ZrNbB4 in Pmma, 2 + 2 superlattice by LDA -> D(E) averaged from about 0.4 eV below to about 0.4 eV above E_F 0.255 states/eV per atom
ScCoIr2B2 in Cccm, -1% biaxial strain in the (010) plane by GAM -> D(E) averaged from about 0.4 eV below to about 0.4 eV above E_F 0.472 states/eV per atom, E_strain 3.562 meV/atom, average in-plane normal stress (+ tensile, − compressive) -4.627 GPa
Ag2In2SeS3 in Pm by MS0 -> D(E) averaged from about 0.4 eV below to about 0.4 eV above E_F 0.058 states/eV per atom, ΔE_mix vs. Pmn21 AgInS2 and Pmn21 AgInSe2 0.952 meV/atom
Pb3Sn in Pm-3m, No. 221 by PBEsol -> D(E) averaged from about 0.4 eV below to about 0.4 eV above E_F 0.484 states/eV per atom, Hill-averaged shear modulus G_H 12.74 GPa, aggregate Young's modulus Y (VRH) 35.21 GPa, maximum zone-centre phonon frequency ω_max of the modelled cell 74.49 1/cm, ν (Hill average) 0.382, speed of sound (longitudinal, polycrystalline) 2.513 km/s